First-principles data

Ta₂ScBa₃O₉ (space group P-3m1), neutral vacant Ta site (Va_Ta), 30-site supercell; r2SCAN; N(E) within ~0.4 eV of EF 0.630 states/eV per atom
MnAsS₄, neutral S-on-As antisite defect (S_As) in a sheet, 36-site supercell; PBEsol; N(E) within ~0.4 eV of EF 0.292 states/eV per atom; electron spin polarization in an energy window around EF -38.42 %; M_tot per cell 13 μB; largest local magnetic moment (spin contribution) 2.298 μB
Sc7CBr12 (space group R3), Se substituting for Br (site 3 of 4), 1 in 24; HISS; N(E) within ~0.4 eV of EF 0.183 states/eV per atom
B2 CuPd, Cu-site Si (Si_Cu), 25% Si substitution; r2SCAN+SOC; N(E) within ~0.4 eV of EF 0.369 states/eV per atom
H-phase AlTi₂N, Al-site Mg (Mg_Al), sublattice concentration 1/8; r2SCAN+SOC; N(E) within ~0.4 eV of EF 0.441 states/eV per atom
Al₂IrRu₃Ta₂ (space group P4mm), neutral vacant Ta site (Va_Ta) (8-fold site), 32-site supercell; r2SCAN; N(E) within ~0.4 eV of EF 0.410 states/eV per atom
Al₂La₂Ge (space group Cmcm), neutral vacant Al site (Va_Al) (next to 1 Al and 2 Ge), 30-site supercell; r2SCAN; N(E) within ~0.4 eV of EF 0.645 states/eV per atom
BiLa₂S (space group R-3m), S-site Se (Se_S), 25% Se substitution; HSE06; N(E) within ~0.4 eV of EF 0.374 states/eV per atom
PtZr₂Si₂Ge (space group Pmn2₁); HSE06; N(E) within ~0.4 eV of EF 0.276 states/eV per atom
Zn₂AgMg (space group I4/mmm), Zn-site Ga (Ga_Zn), sublattice concentration 1/16; PBEsol; N(E) within ~0.4 eV of EF 0.274 states/eV per atom
Sn₃Ti₂SSe₉ (space group P1); HSE12; N(E) within ~0.4 eV of EF 0.138 states/eV per atom
CuPt₆W (space group P4/mmm), Cu-site Ag (Ag_Cu), sublattice concentration 1/4; r2SCAN; N(E) within ~0.4 eV of EF 0.666 states/eV per atom